Computed values

GaBP₂ (space group P-4m2, No. 115) by MACE-MPA-0 (machine-learned potential) => formation energy -0.18 eV atom⁻¹
Ba₃Ru₂CoO₉ (space group P-3m1, No. 164) by PBE+U => formation energy -2.25 eV atom⁻¹